compound & symmetry & theory & size of the spin moment per cobalt atom with spin-orbit interaction included [μ_B] & size of the spin moment per iridium atom with spin-orbit interaction included [μ_B] & total spin magnetization with SOC [μB per formula unit] \\
\hline
TaCoIrAl & F-43m & r²SCAN & 1.71 & 0.22 & 1.99 \\